Relaxed structures from a DFT study of interstitial Zr at the perfect screw dislocation in Si (Fd-3m)

They can include metastable forms and reference structures, such as a clean host or a free molecule. Learned potentials proposed many of the starting structures, and made any amorphous part.

The defect in the dipole's cell (Si576Zr), relaxed in r2SCAN:
577
Lattice="20.3435 -18.8596 1.9249 19.8426 18.8596 -1.9245 0 0 15.3992" pbc="T T T"
Si 28.886 9.812 -0.946
Si 13.282 8.969 -0.695
Si 26.654 9.062 -0.731
Si 13.276 6.613 -0.627
Si 15.503 9.77 -0.555
Si 24.412 13.011 -0.574
Si 17.759 5.871 -0.459
Si 24.431 5.917 -0.52
Si 19.971 9.037 -0.491
Si 22.192 9.844 -0.53
Si 15.505 12.127 -0.528
Si 22.19 12.202 -0.484
Si 19.976 6.681 -0.444
Si 17.723 12.932 -0.448
Si 22.218 2.761 -0.281
Si 17.784 3.518 -0.316
Si 17.707 15.287 -0.321
Si 19.917 16.103 -0.296
Si 19.857 18.455 -0.054
Si 26.703 -0.352 0.049
Si 15.731 0.36 -0.027
Si 39.065 0.385 -0.001
Si 13.568 -0.457 0.05
Si 5.601 0.443 0.079
Si 24.652 -3.497 0.401
Si 13.502 -2.815 0.362
Si 5.49 2.788 0.355
Si 34.526 3.488 0.375
Si 26.874 -2.683 0.545
Si 28.802 0.547 0.502
Si 32.307 2.685 0.537
Si 11.317 -3.705 0.646
Si 7.72 3.512 0.606
Si 11.304 -6.025 0.722
Si 7.712 5.888 0.701
Si 29.149 -6.651 0.833
Si 29.991 6.722 0.901
Si 9.052 -6.689 1.048
Si 9.926 6.657 1.047
Si 9.925 9.023 0.965
Si 30.005 9.066 0.955
Si 31.359 -5.863 1.164
Si 31.347 -3.475 1.227
Si 27.741 6.03 1.196
Si 12.159 9.773 1.18
Si 25.54 9.85 1.239
Si 14.407 5.841 1.343
Si 25.543 12.215 1.3
Si 6.765 -2.664 1.379
Si 12.202 2.675 1.35
Si 27.626 3.717 1.354
Si 16.63 6.639 1.439
Si 23.315 6.707 1.413
Si 16.627 8.993 1.383
Si 23.314 9.064 1.378
Si 18.846 9.803 1.432
Si 14.382 12.914 1.381
Si 4.547 -3.486 1.498
Si 33.588 -2.78 1.51
Si 14.421 3.483 1.493
Si 21.096 5.901 1.488
Si 18.842 12.158 1.469
Si 21.059 12.966 1.463
Si 10.286 -0.552 1.604
Si 18.902 2.732 1.646
Si 25.482 2.789 1.587
Si 21.108 3.546 1.628
Si 21.035 15.32 1.599
Si 33.538 -0.434 1.828
Si 23.326 -0.384 1.933
Si 2.202 0.417 1.901
Si 12.404 0.352 1.884
Si 18.983 0.382 1.906
Si 25.489 0.428 1.868
Si 35.746 0.365 1.92
Si 16.777 -0.434 1.956
Si 6.681 -0.339 2.025
Si 19.165 -16.123 2.174
Si 21.375 -15.305 2.197
Si 21.276 -3.542 2.212
Si 16.83 -2.787 2.188
Si 35.662 2.71 2.248
Si 21.35 -12.95 2.33
Si 19.089 -6.701 2.339
Si 21.307 -5.895 2.349
Si 14.618 -3.591 2.292
Si 23.485 -2.725 2.259
Si 4.366 3.576 2.281
Si 16.888 -12.215 2.372
Si 23.568 -12.145 2.406
Si 16.878 -9.859 2.424
Si 23.568 -9.787 2.439
Si 19.099 -9.056 2.381
Si 14.631 -5.945 2.422
Si 14.666 -13.016 2.47
Si 25.792 -6.622 2.514
Si 10.154 -2.775 2.514
Si 12.408 -9.088 2.631
Si 25.787 -8.978 2.576
Si 12.415 -6.74 2.635
Si 28.042 -3.482 2.583
Si 31.151 3.492 2.569
Si 28.028 -5.853 2.7
Si 8.815 2.868 2.653
Si 31.146 5.856 2.718
Si 8.713 0.563 2.93
Si 28.88 9.854 2.927
Si 7.933 -5.867 3.04
Si 28.743 0.586 2.959
Si 11.058 5.849 3.04
Si 32.505 -6.731 3.087
Si 28.891 2.896 3.121
Si 7.946 -3.498 3.156
Si 30.254 -2.753 3.196
Si 11.061 3.483 3.182
Si 13.282 6.632 3.224
Si 26.634 6.748 3.172
Si 13.278 8.993 3.151
Si 26.647 9.099 3.155
Si 24.419 5.942 3.345
Si 15.507 9.769 3.289
Si 22.188 9.838 3.317
Si 15.506 12.122 3.309
Si 24.409 12.999 3.265
Si 34.715 -3.589 3.422
Si 17.752 5.866 3.39
Si 19.971 6.676 3.403
Si 19.967 9.032 3.357
Si 22.187 12.195 3.363
Si 17.722 12.934 3.4
Si 36.93 -2.786 3.54
Si 3.4 -2.719 3.479
Si 15.556 2.697 3.478
Si 17.77 3.51 3.532
Si 24.399 3.589 3.499
Si 17.703 15.289 3.525
Si 22.204 2.769 3.587
Si 19.914 16.103 3.556
Si 3.248 -0.378 3.815
Si 36.908 -0.433 3.785
Si 26.718 -0.337 3.775
Si 15.603 0.354 3.832
Si 22.27 0.418 3.839
Si 32.507 0.368 3.846
Si 39.107 0.384 3.835
Si 19.855 18.453 3.824
Si 13.379 -0.461 3.933
Si 20.086 -0.406 3.863
Si 5.412 0.436 3.895
Si 22.501 -16.093 4.094
Si 18.037 -15.341 4.13
Si 17.947 -3.572 4.129
Si 20.157 -2.757 4.107
Si 30.392 -0.544 4.149
Si 24.63 -3.489 4.246
Si 13.49 -2.805 4.211
Si 5.478 2.795 4.205
Si 34.524 3.489 4.238
Si 18.013 -12.986 4.275
Si 24.689 -12.93 4.333
Si 20.232 -12.179 4.265
Si 20.222 -9.822 4.308
Si 22.444 -9.017 4.35
Si 15.754 -6.728 4.335
Si 22.436 -6.659 4.3
Si 17.972 -5.926 4.258
Si 13.536 -12.24 4.441
Si 15.757 -9.085 4.366
Si 24.657 -5.851 4.395
Si 26.848 -2.668 4.365
Si 32.299 2.687 4.395
Si 26.911 -12.148 4.504
Si 13.537 -9.887 4.506
Si 26.911 -9.793 4.517
Si 11.258 -3.525 4.462
Si 7.661 3.685 4.492
Si 11.264 -5.898 4.561
Si 7.669 6.003 4.567
Si 29.147 -6.684 4.686
Si 30.014 6.66 4.709
Si 29.14 -9.042 4.761
Si 9.929 9.021 4.816
Si 30.017 9.022 4.778
Si 9.045 -6.65 4.918
Si 9.921 6.664 4.893
Si 31.399 -6.018 5.002
Si 27.783 5.93 5.042
Si 31.413 -3.697 5.06
Si 27.773 3.572 5.125
Si 12.162 9.761 5.054
Si 25.52 9.886 5.1
Si 6.775 -2.697 5.201
Si 12.212 2.648 5.23
Si 14.405 5.834 5.193
Si 16.625 8.996 5.235
Si 23.304 9.075 5.234
Si 25.526 12.236 5.161
Si 14.393 12.884 5.228
Si 4.554 -3.504 5.336
Si 21.085 5.909 5.342
Si 16.629 6.638 5.292
Si 23.3 6.72 5.272
Si 18.847 9.802 5.282
Si 18.844 12.159 5.317
Si 21.064 12.969 5.312
Si 33.603 -2.819 5.354
Si 25.557 2.798 5.402
Si 14.429 3.47 5.35
Si 21.044 15.325 5.445
Si 8.693 0.532 5.452
Si 18.887 2.735 5.497
Si 21.091 3.555 5.484
Si 33.674 -0.461 5.665
Si 6.574 -0.372 5.731
Si 18.958 0.383 5.738
Si 25.626 0.45 5.688
Si 16.771 -0.437 5.763
Si 23.419 -0.371 5.776
Si 2.213 0.413 5.803
Si 35.84 0.356 5.756
Si 12.301 0.323 5.88
Si 19.177 -16.125 6.013
Si 21.386 -15.313 6.04
Si 16.822 -2.787 6.03
Si 14.613 -3.596 6.138
Si 21.282 -3.532 6.066
Si 23.495 -2.715 6.115
Si 35.693 2.699 6.083
Si 4.365 3.574 6.136
Si 21.358 -12.958 6.178
Si 16.886 -12.212 6.224
Si 19.099 -9.052 6.233
Si 19.091 -6.696 6.193
Si 21.31 -5.888 6.202
Si 14.664 -13.015 6.325
Si 23.575 -12.154 6.256
Si 16.878 -9.856 6.277
Si 23.566 -9.799 6.288
Si 14.631 -5.95 6.264
Si 25.792 -9.017 6.42
Si 12.407 -6.731 6.437
Si 25.784 -6.655 6.356
Si 28.001 -3.509 6.397
Si 8.822 2.755 6.36
Si 31.134 3.482 6.435
Si 12.406 -9.088 6.45
Si 28.009 -5.874 6.541
Si 10.164 -2.882 6.509
Si 30.371 -0.584 6.643
Si 31.14 5.85 6.569
Si 10.267 -0.577 6.784
Si 28.891 9.813 6.761
Si 7.915 -5.854 6.909
Si 30.251 -2.893 6.902
Si 11.04 5.846 6.886
Si 32.512 -6.752 6.976
Si 7.916 -3.491 7.041
Si 28.899 2.815 7.033
Si 11.028 3.478 7.007
Si 26.639 6.75 6.972
Si 13.282 8.967 7.008
Si 26.649 9.092 6.978
Si 13.277 6.612 7.075
Si 15.504 9.767 7.145
Si 24.41 13.011 7.134
Si 17.758 5.874 7.245
Si 24.428 5.939 7.183
Si 19.968 9.039 7.212
Si 22.189 9.847 7.175
Si 15.506 12.122 7.17
Si 22.187 12.204 7.22
Si 34.732 -3.631 7.257
Si 3.418 -2.722 7.323
Si 15.574 2.705 7.34
Si 24.43 3.586 7.316
Si 19.975 6.683 7.261
Si 17.724 12.928 7.251
Si 36.932 -2.797 7.394
Si 22.222 2.77 7.417
Si 17.782 3.521 7.394
Si 17.708 15.283 7.376
Si 19.918 16.101 7.403
Si 32.413 0.294 7.539
Si 19.858 18.453 7.649
Si 3.381 -0.378 7.678
Si 20.064 -0.404 7.696
Si 26.635 -0.368 7.698
Si 36.896 -0.446 7.66
Si 15.732 0.363 7.678
Si 22.264 0.417 7.653
Si 39.081 0.38 7.695
Si 13.569 -0.454 7.753
Si 5.603 0.442 7.78
Si 28.746 0.593 7.852
Si 22.5 -16.093 7.953
Si 18.056 -15.34 7.97
Si 17.94 -3.567 7.977
Si 20.15 -2.754 7.955
Si 18.018 -12.987 8.12
Si 20.235 -12.18 8.111
Si 22.436 -6.663 8.149
Si 17.965 -5.923 8.109
Si 24.636 -3.504 8.094
Si 13.504 -2.814 8.063
Si 5.49 2.786 8.056
Si 34.548 3.464 8.061
Si 24.691 -12.931 8.193
Si 20.224 -9.824 8.156
Si 15.752 -9.084 8.217
Si 22.444 -9.02 8.198
Si 15.746 -6.727 8.186
Si 24.658 -5.863 8.24
Si 26.857 -2.695 8.225
Si 32.343 2.614 8.178
Si 13.528 -12.23 8.29
Si 11.319 -3.703 8.348
Si 7.72 3.51 8.307
Si 26.905 -12.132 8.403
Si 13.524 -9.866 8.353
Si 26.906 -9.783 8.394
Si 11.306 -6.022 8.424
Si 7.711 5.885 8.403
Si 29.141 -6.685 8.53
Si 29.142 -9.045 8.613
Si 30.027 6.652 8.572
Si 30.023 9.018 8.637
Si 9.924 9.018 8.67
Si 9.055 -6.687 8.754
Si 9.925 6.654 8.75
Si 31.369 -5.952 8.853
Si 31.376 -3.597 8.9
Si 27.693 3.719 8.888
Si 27.76 6.034 8.881
Si 12.159 9.764 8.892
Si 14.405 5.845 9.048
Si 25.542 9.85 8.955
Si 25.544 12.215 9.01
Si 6.763 -2.661 9.082
Si 12.2 2.677 9.053
Si 16.628 6.644 9.143
Si 23.318 6.71 9.122
Si 16.623 8.999 9.09
Si 23.314 9.067 9.083
Si 18.843 9.805 9.136
Si 14.386 12.902 9.086
Si 4.545 -3.486 9.203
Si 33.61 -2.879 9.175
Si 25.533 2.799 9.248
Si 14.418 3.486 9.197
Si 21.099 5.903 9.193
Si 18.838 12.16 9.174
Si 21.055 12.967 9.167
Si 10.285 -0.55 9.305
Si 21.125 3.548 9.336
Si 21.031 15.321 9.302
Si 33.538 -0.558 9.414
Si 18.913 2.734 9.35
Si 25.492 0.446 9.545
Si 23.329 -0.379 9.625
Si 35.73 0.335 9.585
Si 2.204 0.415 9.603
Si 12.403 0.353 9.586
Si 18.983 0.384 9.619
Si 16.778 -0.433 9.663
Si 6.679 -0.337 9.729
Si 19.18 -16.127 9.86
Si 21.384 -15.307 9.891
Si 21.279 -3.539 9.911
Si 16.831 -2.787 9.89
Si 35.697 2.687 9.919
Si 21.35 -12.953 10.03
Si 19.089 -6.702 10.04
Si 14.619 -3.593 9.994
Si 23.489 -2.72 9.958
Si 4.366 3.577 9.982
Si 16.885 -12.224 10.07
Si 23.567 -12.149 10.106
Si 16.876 -9.865 10.124
Si 23.564 -9.793 10.139
Si 19.098 -9.059 10.081
Si 14.631 -5.948 10.123
Si 21.308 -5.894 10.05
Si 14.663 -13.033 10.16
Si 25.784 -6.636 10.211
Si 10.154 -2.774 10.215
Si 31.202 3.44 10.185
Si 12.413 -9.095 10.328
Si 25.783 -8.989 10.276
Si 12.416 -6.746 10.335
Si 28.011 -3.523 10.256
Si 28.776 0.484 10.291
Si 28.02 -5.883 10.394
Si 8.813 2.869 10.355
Si 31.167 5.813 10.424
Si 8.712 0.563 10.633
Si 28.918 2.864 10.639
Si 28.89 9.828 10.61
Si 7.933 -5.866 10.742
Si 11.057 5.851 10.744
Si 32.508 -6.743 10.807
Si 30.25 -2.903 10.826
Si 7.946 -3.497 10.857
Si 11.059 3.484 10.885
Si 13.28 6.636 10.931
Si 26.662 6.705 10.88
Si 13.276 8.998 10.865
Si 26.663 9.067 10.858
Si 24.436 5.93 11.045
Si 15.503 9.777 10.998
Si 22.188 9.838 11.021
Si 15.499 12.132 11.026
Si 24.407 13 10.97
Si 34.721 -3.606 11.13
Si 17.752 5.866 11.091
Si 19.971 6.676 11.105
Si 19.967 9.032 11.059
Si 22.186 12.195 11.065
Si 17.718 12.938 11.105
Si 36.931 -2.793 11.24
Si 3.396 -2.718 11.183
Si 15.559 2.696 11.178
Si 17.774 3.51 11.232
Si 24.46 3.577 11.193
Si 17.697 15.294 11.233
Si 22.248 2.765 11.284
Si 19.908 16.107 11.259
Si 26.798 -0.344 11.382
Si 32.587 0.234 11.419
Si 30.378 -0.69 11.494
Si 3.246 -0.377 11.519
Si 36.883 -0.44 11.477
Si 15.601 0.354 11.535
Si 22.302 0.415 11.549
Si 39.089 0.38 11.529
Si 19.84 18.457 11.524
Si 13.377 -0.462 11.634
Si 20.108 -0.404 11.569
Si 5.409 0.439 11.598
Si 22.501 -16.094 11.795
Si 18.06 -15.352 11.815
Si 17.953 -3.572 11.829
Si 20.165 -2.756 11.809
Si 24.648 -3.479 11.94
Si 13.489 -2.807 11.911
Si 32.489 2.52 11.904
Si 5.476 2.797 11.908
Si 34.608 3.48 11.91
Si 18.009 -12.995 11.973
Si 24.69 -12.929 12.034
Si 20.229 -12.181 11.965
Si 20.223 -9.823 12.008
Si 22.445 -9.015 12.05
Si 15.755 -6.732 12.035
Si 22.442 -6.655 11.999
Si 17.973 -5.928 11.959
Si 13.542 -12.253 12.135
Si 15.756 -9.09 12.066
Si 24.666 -5.843 12.093
Si 26.875 -2.665 12.054
Si 26.912 -12.146 12.206
Si 13.537 -9.897 12.205
Si 26.912 -9.79 12.219
Si 11.258 -3.529 12.161
Si 7.659 3.688 12.194
Si 11.265 -5.904 12.259
Si 7.67 6.007 12.268
Si 29.147 -6.678 12.392
Si 30.024 6.643 12.402
Si 29.141 -9.037 12.465
Si 9.929 9.031 12.521
Si 30.013 9.008 12.47
Si 9.049 -6.668 12.607
Zr 30.12 1.665 12.619
Si 9.922 6.672 12.595
Si 31.395 -5.998 12.715
Si 27.821 5.842 12.743
Si 31.412 -3.669 12.779
Si 12.156 9.785 12.763
Si 25.528 9.871 12.795
Si 6.773 -2.696 12.9
Si 12.211 2.647 12.929
Si 27.816 3.453 12.889
Si 14.405 5.831 12.894
Si 16.625 8.996 12.937
Si 23.31 9.064 12.931
Si 25.531 12.225 12.858
Si 14.384 12.913 12.946
Si 4.552 -3.503 13.038
Si 14.429 3.469 13.048
Si 21.091 5.903 13.039
Si 16.628 6.638 12.992
Si 23.308 6.707 12.969
Si 18.846 9.804 12.982
Si 18.843 12.161 13.019
Si 21.063 12.971 13.012
Si 33.61 -2.82 13.061
Si 25.581 2.765 13.125
Si 21.042 15.328 13.146
Si 8.692 0.532 13.153
Si 18.9 2.731 13.19
Si 21.108 3.548 13.175
Si 33.639 -0.469 13.388
Si 6.574 -0.371 13.431
Si 18.967 0.38 13.436
Si 25.735 0.426 13.372
Si 16.777 -0.439 13.461
Si 23.49 -0.375 13.472
Si 35.814 0.344 13.452
Si 2.202 0.416 13.502
Si 12.299 0.322 13.579
Si 19.175 -16.129 13.715
Si 21.384 -15.313 13.742
Si 16.823 -2.789 13.728
Si 14.613 -3.599 13.837
Si 21.295 -3.531 13.765
Si 23.514 -2.717 13.816
Si 35.686 2.687 13.805
Si 4.362 3.578 13.838
Si 21.358 -12.956 13.878
Si 16.88 -12.223 13.926
Si 19.098 -9.055 13.934
Si 19.093 -6.697 13.893
Si 21.314 -5.888 13.902
Si 14.65 -13.023 14.03
Si 23.577 -12.149 13.956
Si 16.875 -9.863 13.977
Si 23.572 -9.791 13.988
Si 14.629 -5.954 13.963
Si 12.403 -9.098 14.149
Si 25.799 -9.001 14.12
Si 12.405 -6.739 14.135
Si 25.798 -6.634 14.057
Si 28.024 -3.458 14.099
Si 8.823 2.756 14.06
Si 28.023 -5.834 14.241
Si 10.164 -2.885 14.206
Si 30.967 3.616 14.33
Si 31.096 5.936 14.327
Si 10.266 -0.579 14.483
Si 30.397 -0.398 14.531
Si 7.916 -5.862 14.598
Si 30.259 -2.748 14.584
Si 11.041 5.847 14.584
Si 32.501 -6.717 14.696
Si 7.916 -3.497 14.735
Si 11.029 3.479 14.705
Si 26.648 6.708 14.659
Si 34.715 -3.593 14.992
Si 3.416 -2.719 15.022
Si 15.575 2.701 15.034
Si 28.861 2.801 14.991
Si 24.425 3.562 15.023
Si 36.925 -2.786 15.104
Si 22.293 0.408 15.341
Si 32.453 0.365 15.314
Si 3.377 -0.375 15.375
Si 20.083 -0.407 15.388
Si 36.876 -0.436 15.369
Si 22.494 -16.09 15.657
Si 18.05 -15.345 15.675
Si 17.943 -3.567 15.674
Si 20.155 -2.757 15.651
Si 18.015 -12.99 15.822
Si 20.233 -12.18 15.81
Si 22.441 -6.66 15.849
Si 17.965 -5.924 15.807
Si 24.693 -12.925 15.893
Si 20.225 -9.824 15.855
Si 15.749 -9.085 15.917
Si 22.446 -9.017 15.897
Si 15.745 -6.728 15.885
Si 24.664 -5.856 15.942
Si 13.514 -12.233 16.004
Si 26.907 -12.122 16.103
Si 13.519 -9.868 16.055
Si 26.912 -9.769 16.094
Si 29.146 -9.019 16.314
